DFT results

Formula & Symmetry & Method & Atomic volume [Å³/atom] \\
\hline
intermetallic HfTa2Cu & P4/nmm, tetragonal & r2SCAN & 17.4 \\